First-principles data

| Crystal | Symmetry | Functional | E_form [eV/atom] |
|---|---|---|---|
| rhombohedral BiGaO₃ | R3c, no. 161 | HSE06 | -1.5 |
| NbPdSn | F-43m | PBEsol | -0.1 |
| cubic LuYCd₂ | Fm3̄m, no. 225 | r2SCAN | -0.4 |
| double perovskite cesium sodium scandium chloride | Fm3̄m, no. 225 | r2SCAN+rVV10 | -2.5 |
| rhombohedral Co₂(CN₂)₃ | R3̄c, no. 167 | r2SCAN | 0.2 |
| ReB2-type tungsten diboride | P6₃/mmc, no. 194 | r2SCAN | -0.4 |
| orthorhombic BiCuSCl₂ | Cmc2₁, no. 36 | HSE06 | -0.7 |
| hexagonal CsZn₄SnAs₂ | P6̄m2, no. 187 | r2SCAN | -0.3 |